## Ag8Au3Cu (C2/m)
r2SCAN+D3(BJ)+SOC results
remark: doubtful: the cell and its end members may not have kept one structure
energy of mixing from AuAg2 and CuAg2 in the Immm structure: 7.629 meV/atom